DFT results

Crystal, Case, Functional, Remark, Result
gaseous MoO2S, name: dioxosulfidomolybdenum, PBE0-D3(BJ)//ωB97X-D3(BJ), not checked against measurements, vertical IE 9.80 eV; adiabatic IE 9.49 eV; vertical electron affinity 3.16 eV; AEA 3.41 eV; vertical detachment energy of the anion 3.77 eV
gaseous GaMe(iBu), name: isobutyl(methyl)gallium, B2GP-PLYP-D3(BJ)//ωB97X-D3(BJ), not checked against measurements, vertical IE 6.69 eV; adiabatic IE 5.60 eV; vertical electron affinity 0.53 eV; AEA 1.01 eV; vertical detachment energy of the anion 1.32 eV
gaseous GeMe3(OiPr), name: isopropoxytrimethylgermane, r²SCAN-D4//ωB97X-D3(BJ), not checked against measurements, vertical IE 8.64 eV; adiabatic IE 8.37 eV
gaseous NiO(OH), name: hydroxooxonickel, ωB97M-V//ωB97X-D3(BJ), not checked against measurements; spin-contaminated, vertical IE 10.76 eV